Simulation summary

Within HSE06, substitutional F on the O site neighboring a Hf monovacancy (F_O–V_Hf) in hafnon (HfSiO4) (charge 0, spin 1/2, about C1 symmetry, nucleus: F with 1 Si at 1.62 Å and 1 Hf at 2.46 Å, part of the defect, 3.14 Å from the atom with the most spin) (remark: this charge is never the stable one; in a test radical the isotropic part was over 25% off the all-electron value) is found to have a ¹⁹F principal hyperfine coupling constant (smallest in magnitude) of -3.49 MHz, a ¹⁹F principal hyperfine coupling constant (intermediate in magnitude) of -3.56 MHz, a principal fluorine-19 hyperfine coupling of greatest magnitude of 5.24 MHz and a core-polarization contribution to the isotropic ¹⁹F hyperfine constant of -0.52 MHz. Ca on Ga's site next to interstitial F in wurtzite GaN in P63mc (charge -1, spin 1/2, about C1 symmetry, nucleus: F with 3 Ga at 2.00 to 2.19 Å, 1 Ca at 2.19 Å and 1 N at 2.25 Å, part of the defect, 2.25 Å from the atom with the most spin) was studied in HSE06 (remark: in a test radical the isotropic part was over 25% off the all-electron value), where its ¹⁹F principal hyperfine coupling constant (smallest in magnitude) equals 2.36 MHz, its ¹⁹F principal hyperfine coupling constant (intermediate in magnitude) equals 4.79 MHz, its principal fluorine-19 hyperfine coupling of greatest magnitude equals 231 MHz and its core-polarization contribution to the isotropic ¹⁹F hyperfine constant equals -49.1 MHz.